formula & system & method & remark & heaped or upright minus flat-lying energy difference [eV] \\
\hline
In cluster with 4 atoms on Rh(111) & before reaction with the surface & r2SCAN+rVV10 & this method missed its lab check; the slab's magnetism may be an artefact & 1.37 \\
a 4-atom Mg cluster on bare GaN(10-10) & unreacted with the surface & DFT-PBEsol & the same calculation in r2SCAN+rVV10 missed its lab check & 0.21 \\
a 4-atom Al cluster on bare RuAl(110) & unreacted with the surface & RPBE & the same calculation in r2SCAN+rVV10 missed its lab check; a larger cell may hold a lower, longer shape & 0.94 \\
a 5-atom Pd cluster on Ir(111) & unreacted with the surface & RPBE & the same calculation in r2SCAN+rVV10 missed its lab check & 0.95 \\
a 2-atom Sb cluster on monolayer 1T-PtSe2 & unreacted with the surface & rev-vdW-DF2 & the same calculation in r2SCAN+rVV10 missed its lab check & 0.23 \\
a 4-atom Co cluster on α-cristobalite SiO2(101) with 4.9 NH2 per nm² & unreacted with the surface & rev-vdW-DF2 & the same calculation in r2SCAN+rVV10 missed its lab check; may include a change of the surface itself; rests on an intact structure that is metastable against reacting with the surface; the surface is metastable, as it has a lower form; the flat form isn't level & -0.40 \\
indium cluster (n = 4) on a monolayer MoTe$_2$ support & before reaction with the surface & r2SCAN+rVV10 & this method missed its lab check & 0.67 \\
Al_2 cluster on a 1T-SnS$_2$ monolayer & before reaction with the surface & r2SCAN+rVV10 & this method missed its lab check; rests on an intact structure that is metastable against reacting with the surface & 0.65 \\
niobium cluster (n = 6) on a monolayer WS$_2$ support & before reaction with the surface & rev-vdW-DF2 & the same calculation in r2SCAN+rVV10 missed its lab check & -2.57 \\
Au_6/InP(110) (clean surface) & before reaction with the surface & rev-vdW-DF2 & the same calculation in r2SCAN+rVV10 missed its lab check; rests on an intact structure that is metastable against reacting with the surface; the flat form isn't level & 0.16 \\
supported Ni6 cluster on the bare (10$\bar{1}$0) facet of ZnO in the wurtzite (B4) structure & before reaction with the surface & r2SCAN+rVV10 & this method missed its lab check & 0.14 \\
a 5-atom Mg cluster on bare Ge(100), with buckled dimers (p(2×2)) & unreacted with the surface & r2SCAN+rVV10 & this method missed its lab check; an atom lies within the surface; may include a change of the surface itself; a larger cell may hold a lower, longer shape; the flat form isn't level & 0.80 \\